Computed values

| formula | symmetry | method | result |
|---|---|---|---|
| Sr2ZnSnS5 | Cmc21 | DFT-r2SCAN | principal EFG component V<sub>zz</sub> at the Zn site 6.95 ×10²¹ V/m²; EFG asymmetry parameter η at the Zn site 0.56; magnitude of the Zn quadrupole coupling constant 20.5 MHz; highest-frequency Zn NQR line 5.83 MHz; principal EFG component V<sub>zz</sub> at the Sn site -8.42 ×10²¹ V/m²; EFG asymmetry parameter η at the Sn site 0.36 |
| BaPt5Ge2 | Immm | DFT-r2SCAN | ε<sub>2</sub>^inter(0.5 eV) 45; ε<sub>2</sub>^inter(0.75 eV) 49; ε<sub>2</sub>^inter(1 eV) 34; ε<sub>2</sub>^inter(1.25 eV) 32; ε<sub>2</sub>^inter(1.5 eV) 25; ε<sub>2</sub>^inter(2 eV) 20 |
| MgRh<sub>2</sub>P<sub>2</sub> | I4/mmm | DFT-r2SCAN | principal EFG component V<sub>zz</sub> at the Mg site -0.27 ×10²¹ V/m²; EFG asymmetry parameter η at the Mg site 0.00; magnitude of the Mg quadrupole coupling constant 1.31 MHz; highest-frequency Mg NQR line 0.392 MHz; principal EFG component V<sub>zz</sub> at the Rh site -1.33 ×10²¹ V/m²; EFG asymmetry parameter η at the Rh site 0.00 |
| NiFe<sub>2</sub>(PO<sub>4</sub>)<sub>2</sub> | P2<sub>1</sub>/c | r²SCAN+U | Ni local moment 1.71 μB |